{"compound": "C1 O1 Pb1 V1", "space_group": "P3m1, No. 156", "system": "[1-100], [0001] shear strain component = +2.25%", "method": "GGA-PBE", "total DOS at the Fermi energy [states/eV per atom]": 0.183, "Fermi-surface average of vF [10⁵ m/s]": 5.581, "stress in shear [GPa]": 0.188}
{"compound": "La2NiZnS6", "space_group": "R-3", "system": "at 2 GPa", "method": "GGA-PBE", "total DOS at the Fermi energy [states/eV per atom]": 0.446}
{"compound": "Pt", "space_group": "Fm-3m", "system": "+1.2% biaxial strain in the (111) plane", "method": "LDA", "total DOS at the Fermi energy [states/eV per atom]": 1.821, "Fermi-surface average of vF [10⁵ m/s]": 4.338, "energy relative to the unstrained structure [meV per atom]": 4.485, "average in-plane stress (tensile positive) [GPa]": 4.042}
{"compound": "Ge1 Ni4 Si3", "space_group": "Pm, No. 6", "system": "16 GPa", "method": "GGA-PBE", "remark": "doubtful", "total DOS at the Fermi energy [states/eV per atom]": 0.227}
{"compound": "Mo1 W1", "space_group": "Cmmm, No. 65", "system": "under biaxial strain of +2% in the (100) plane", "method": "GGA-PBE", "total DOS at the Fermi energy [states/eV per atom]": 0.526, "Fermi-surface average of vF [10⁵ m/s]": 7.509, "energy relative to the unstrained structure [meV per atom]": 21.68, "average in-plane stress (tensile positive) [GPa]": 10.51}
{"compound": "Mo1 N2 W1", "space_group": "Pmm2, No. 25", "method": "GGA-PBEsol", "total DOS at the Fermi energy [states/eV per atom]": 0.540, "Fermi-surface average of vF [10⁵ m/s]": 5.272}
{"compound": "Sb", "space_group": "Pm-3m", "system": "at 1.5 GPa", "method": "r2SCAN+rVV10", "total DOS at the Fermi energy [states/eV per atom]": 0.437, "Fermi-surface average of vF [10⁵ m/s]": 16.85}
{"compound": "C3 Ta2 W1", "space_group": "P-3m1, No. 164", "method": "LDA", "total DOS at the Fermi energy [states/eV per atom]": 0.401}
{"compound": "Ba2TiNbSe6", "space_group": "P-3m1", "system": "on the lattice of Ba2TiNbS6", "method": "GGA-PBEsol", "remark": "doubtful", "total DOS at the Fermi energy [states/eV per atom]": 0.177}
{"compound": "LaYPt4Ga4", "space_group": "P4mm", "system": "-1% biaxial strain in the (001) plane", "method": "GGA-PBE", "remark": "doubtful", "total DOS at the Fermi energy [states/eV per atom]": 0.615}
{"compound": "C1 Si3", "space_group": "P-4m2, No. 115", "system": "6 GPa", "method": "LDA", "total DOS at the Fermi energy [states/eV per atom]": 0.140}
{"compound": "B1 Si2 Ti6", "space_group": "P-62m, No. 189", "method": "GGA-PBEsol", "total DOS at the Fermi energy [states/eV per atom]": 0.609}
{"compound": "C1 N1 Ti2", "space_group": "P4/mmm, No. 123", "system": "uniaxial [100] strain of +2%, laterally clamped", "method": "r²SCAN", "total DOS at the Fermi energy [states/eV per atom]": 0.312, "Fermi-surface average of vF [10⁵ m/s]": 6.147, "energy relative to the unstrained structure [meV per atom]": 6.619, "uniaxial tensile stress (negative in compression) [GPa]": 10.57}
{"compound": "CaCu5-type SrCu5", "space_group": "P6/mmm, No. 191", "method": "GGA-PBE", "remark": "doubtful", "total DOS at the Fermi energy [states/eV per atom]": 0.500}
{"compound": "Au1 Cd1 Pb8", "space_group": "C222, No. 21", "method": "r2SCAN+rVV10", "total DOS at the Fermi energy [states/eV per atom]": 0.347}
{"compound": "Pt1 Se1 Te1", "space_group": "P3m1, No. 156", "system": "1 GPa", "method": "rVV10", "total DOS at the Fermi energy [states/eV per atom]": 0.372}